- a 4-atom Nb cluster on α-cristobalite SiO2(101) with 4.9 single silanols per nm², lowest flat-lying form: r2SCAN+rVV10 (remark: may include a change of the surface itself; a lower structure may have been missed; the program warned about an electronic state) shortest Nb-Nb bond length in the cluster 2.26 Å, shortest distance to a surface O atom 2.17 Å, Q_Bader of the cluster 1.05 e, net spin magnetisation of the cluster by Hirshfeld partitioning 1.9 μB, cluster–support adhesion energy, E_adh (gas-phase cluster fixed in the adsorbed geometry as reference, positive for binding) 2.82 eV
- hydroxylated (-111)-oriented monoclinic HfO2 surface with 2.3 × 10¹⁴ terminal and 2.3 × 10¹⁴ bridging OH per cm², band of the antisymmetric deformation of CH3 bonded to S (2 modes per cell) at the reacting site after the step OH* + MeSO3H → O3SMe* + H2O, cell area 1.3 nm²: rev-vdW-DF2 (remark: such values missed their lab check in r2SCAN+rVV10; the product may have lower forms) intensity-weighted mean harmonic frequency 1402 1/cm